Y$_2$Cu$_4$As$_5$ (I4/mmm, tetragonal) by r2SCAN => unit cell dimension a 3.932 Å, c-axis length 25.27 Å, D$_{calc}$ 6.855 g/cm³, average nearest-neighbor distance 2.604 Å, minimum first-shell distance around As 2.434 Å, longest As bond length in the first coordination shell 3.032 Å
Ta$_2$Mo$_4$C$_3$ (C2/m, monoclinic), -2.4% biaxial strain in the (001) plane by r2SCAN => unit cell dimension a 10.62 Å, cell length b 2.997 Å, c-axis length 7.268 Å, D$_{calc}$ 11.47 g/cm³, average nearest-neighbor distance 2.114 Å, minimum first-shell distance around C 2.098 Å